Simulation summary

At the PET-OMat-S (machine-learned potential) level, Mg3Sn3S4Se2 [P3m1, #156] shows a ΔH_f of -0.86 eV atom⁻¹.